Computed values

- In$_{4}$AuRh [P4/mmm]: r2SCAN+SOC (remark: doubtful: it includes the strain energy of another functional's geometry) E$_{f}$ -0.38 eV per atom
- AgTi$_{2}$ [I4/mmm], Ru at the Ag position (Ru$_{Ag}$), 1 in 9: HSE energy of substitution -0.79 eV